Computed values

compound & space group & functional & width of hyperbolic range [eV] & mean interband ε2 from 800 to 2500 nm \\
\hline
Y8CoIr2 & C2/m & r2SCAN & 0.00 & 33 \\